| Formula | Symmetry | Functional | Remark | Result |
|---|---|---|---|---|
| trigonal scandium zirconium nitride (Sc2Zr3N4) | No. 164 | PET-OMAD-S (machine-learned potential) | doubtful: the cell is unstable against strain in DFT | shear modulus (Hill average) 99.57 GPa; Young's modulus (Hill average) 253.1 GPa; elastic constant C11 353.1 GPa; elastic constant C12 90.12 GPa; elastic constant C13 110.5 GPa; elastic constant C33 328.8 GPa |
| hexagonal intermetallic Nb2Ni | No. 194 | MACE-MPA-0 (machine-learned potential) | - | energy of formation -0.1 eV per atom |
| monoclinic barium palladium platinum phosphide (Ba8PdPtP2) | No. 12 | DFT (PBEsol) | - | bulk modulus 14 GPa |
| cubic intermetallic NbIrPb | No. 216 | r2SCAN meta-GGA | - | density 13.13 g/cm³; mean distance to the nearest neighbour 2.725 Å; lattice constant a 6.292 Å; mean distance from the Pb site to its 4 nearest neighbours 2.725 Å |